rVV10 predicts that C6F6 (P21/c) has a reciprocal of the direction-averaged inverse hole effective mass of 3.732 m_e.
SCAN gives CuS2Y (C2/m, monoclinic) (on the lattice of YCuSe2) (remark: doubtful) a reciprocal of the direction-averaged inverse hole effective mass of 0.878 m_e.
MS2 gives AlBiO6Sr2 (I4/m, tetragonal) (remark: doubtful) a reciprocal of the direction-averaged inverse hole effective mass of 1.232 m_e.
MS0 gives Br4GeRb2 (I4/mmm, tetragonal) a reciprocal of the direction-averaged inverse hole effective mass of 0.161 m_e.
GGA-PBEsol gives AlO6ScY2 (R-3, rhombohedral) a reciprocal of the direction-averaged inverse hole effective mass of 0.974 m_e, a G_VRH of 79.84 GPa, a Young's modulus (Voigt–Reuss–Hill average) of 204.5 GPa, an elastic stiffness c11 of 337.6 GPa and an elastic stiffness c12 of 139.1 GPa.
r2SCAN-L predicts that Cd4Pb2Se3Te3 (Cm, monoclinic) (at 4.5 GPa) has a reciprocal of the direction-averaged inverse hole effective mass of 0.677 m_e.
r²SCAN gives ordered MgTe0.2Se0.8 (Immm, orthorhombic) (+2% biaxial strain in the (100) plane, other dimensions held) a reciprocal of the direction-averaged inverse hole effective mass of 0.448 m_e, a total energy per atom referenced to zero strain of 7.830 meV/atom and a direction-averaged in-plane stress σ_ip (positive for tension) of 2.815 GPa.
rVV10 predicts that GeH3Cl (Cmc21) (at 4 GPa) (remark: doubtful) has a reciprocal of the direction-averaged inverse hole effective mass of 0.959 m_e.